DFT results

* orthorhombic I₃Rb₂Tl in Immm, #71, biaxial ε∥ = -0.75%, (001) plane: PET-OMat-S (machine-learned potential) wavenumber of the lowest-lying optical phonon at the Brillouin zone centre (negative if imaginary) 21.13 cm⁻¹
* Pb2CdSnTe4 in R3m, +1% uniaxial strain along [0001]: DFT-PBEsol wavenumber of the lowest-lying optical phonon at the Brillouin zone centre (negative if imaginary) 42.56 cm⁻¹
* tetragonal AuZn₄ in I4/mmm, #139: DFT-HSE06 wavenumber of the lowest-lying optical phonon at the Brillouin zone centre (negative if imaginary) 72.16 cm⁻¹
* trigonal AgTe₂Y in P3̄m1, #164: DFT-HSE06 wavenumber of the lowest-lying optical phonon at the Brillouin zone centre (negative if imaginary) 42.88 cm⁻¹
* orthorhombic IrMnNiTa in Pmmm, #47: MACE-MPA-0 (machine-learned potential) wavenumber of the lowest-lying optical phonon at the Brillouin zone centre (negative if imaginary) 106.9 cm⁻¹
* tetragonal MoPdZr₂ in P4/mmm, #123: DFT-r2SCAN wavenumber of the lowest-lying optical phonon at the Brillouin zone centre (negative if imaginary) 92.64 cm⁻¹, basal-plane resistivity due to electron-phonon scattering at 300 K 21.56 μΩ cm, phonon resistivity ρph parallel to c at T = 300 K 22.14 μΩ cm, electron-phonon coupling constant λ 0.451, electron MFP at 300 K 7.619 nm
* tetragonal CrF₄Rb₂ in I4/mmm, #139: DFT-HSE06 wavenumber of the lowest-lying optical phonon at the Brillouin zone centre (negative if imaginary) 66.55 cm⁻¹
* CdI2-type silicon disulfide in P3̄m1, #164, +1.5% [112̄0] uniaxial strain: HSE06+D3(BJ) wavenumber of the lowest-lying optical phonon at the Brillouin zone centre (negative if imaginary) 248.1 cm⁻¹
* tetragonal Nb₂Pd in I4/mcm, #140, biaxial ε∥ = -0.8%, (001) plane: DFT-PBEsol wavenumber of the lowest-lying optical phonon at the Brillouin zone centre (negative if imaginary) 85.33 cm⁻¹
* AgTi4 in I4/mmm: DFT-PBEsol wavenumber of the lowest-lying optical phonon at the Brillouin zone centre (negative if imaginary) 97.56 cm⁻¹
* rhombohedral Au₂GeSb in R3m, #160: MACE-MPA-0 (machine-learned potential) wavenumber of the lowest-lying optical phonon at the Brillouin zone centre (negative if imaginary) 46.61 cm⁻¹
* orthorhombic GaPSc₂ in Cmcm, #63, biaxial ε∥ = -0.5%, (001) plane: MACE-MPA-0 (machine-learned potential) wavenumber of the lowest-lying optical phonon at the Brillouin zone centre (negative if imaginary) 79.47 cm⁻¹